First-principles data

When CsKAgGaF6 (F-43m) is calculated with PBE, the bulk modulus is 44 GPa.
When MnNiTi2O6 (R3) is calculated with PBE (remark: doubtful), the theoretical widest gap near the Fermi level is 0.680 eV.
When the (010) surface of Ta2TiC3 (Immm) (8.9 Å film) is calculated with PET-OMAD-S (machine-learned potential), the surface energy is 1.76 J/m2.
We ran PBE on a (100)-oriented surface of HfWTe8 (P422) (13.0 Å thin film) and found that its work function is 4.61 eV.
We ran LDA on the (001) surface of WMo2Si6 (C222) (13.2 Å film) (remark: doubtful: it includes the strain energy of another functional's geometry) and found that its surface energy is 2.39 J/m2.
We ran PBE on a (010)-oriented surface of AuIn2Sn2 (Fmm2) (9.7 Å thin film) and found that its density of states within about 0.2 eV of the Fermi level is 0.433 states/eV per atom.
We ran MS2 on WMo (Ama2) and found that its theoretical band gap is 0.00 eV.
When the (10-10) surface of MgGdGa (P-62m) (18.8 Å film) is calculated with PBEsol (remark: doubtful), the density of states within about 0.2 eV of the Fermi level is 0.647 states/eV per atom and the spin polarisation near the Fermi level is -26.31 %.
We ran PET-OMat-S (machine-learned potential) on substitutional antimony on the zinc site in Mg4ZnO5 (R-3m) (1 of 4 replaced) and found that its substitution energy is 4.28 eV.
We ran LDA on a (100)-oriented surface of GeSc2S4 (I-4m2) (5.2 Å thin film) and found that its surface energy is 0.43 J/m2.
When Co3NiCu2 (C2/m) is calculated with LDA, the density of states within about 0.2 eV of the Fermi level is 1.319 states/eV per atom, the spin polarisation near the Fermi level is -71.15 % and the largest spin moment on one atom is 1.464 μB.
When a neutral lanthanum antisite on the hafnium site in KLaHf2O6 (I-42m) (supercell size: 40 atoms, reference: pure elements) is calculated with r2SCAN, the formation energy is 5.43 eV.
We ran PBEsol on B3P2N (Cmc21) and found that its hole mass (harmonic mean over directions) is 0.550 m_e.
We ran PBE on a (100)-oriented surface of Si3CSn2 (Imm2) (11.2 Å thin film) and found that its electron affinity is 4.55 eV.
When TiCuAl4 (Cmmm) is calculated with PBEsol, the density of states within about 0.4 eV of the Fermi level is 0.467 states/eV per atom.
We ran r2SCAN+rVV10 on the (010) surface of MoGeSi (Fdd2) (4.4 Å film) and found that its work function is 4.39 eV.
We ran LAK on Y3Sc3FeP2 (Amm2) and found that its density of states within about 0.4 eV of the Fermi level is 0.891 states/eV per atom.
When substitutional tantalum on the hafnium site in cubic Laves phase HfZn2 (12.5% Ta substitution) is calculated with r2SCAN, the lattice constant a is 7.249 Å, the mean distance from the doped site to its 16 nearest neighbours is 3.016 Å and the change in volume per atom is -1.187 %.
When TaAl12 (Im-3) is calculated with PBE, the bulk modulus is 82 GPa.
We ran WC on a neutral sulfur-site vacancy (next to 3 Cd and 1 Hg) in CdHgZnS3 (P3m1) (+2% biaxial strain in the (0001) plane of the ordered structure, 24-atom supercell, referenced to the pure elements) (remark: doubtful: it includes the strain energy of another functional's geometry) and found that its formation energy is 2.36 eV.
When TiMoCoAu (P4mm) is calculated with SevenNet-l3i5 (machine-learned potential), the elastic constant C44 is 64.46 GPa, the Poisson's ratio (Hill average) is 0.399, the longitudinal speed of sound in a polycrystal is 4.354 km/s, the transverse speed of sound in a polycrystal is 1.787 km/s and the elastic Debye temperature is 243.8 K.
We ran PBE on CeCu2Ge2 (I4/mmm) (remark: doubtful) and found that its density of states within about 0.2 eV of the Fermi level is 1.258 states/eV per atom and its spin polarisation near the Fermi level is 72.51 %.
We ran AM05 on a (001) film of NiH (about 7 Å thick, with Li for the outermost Ni) and found that its work function is 2.76 eV.
When MgCd2Se2S (P21) is calculated with MACE-MPA-0 (machine-learned potential), the formation energy is -0.86 eV/atom.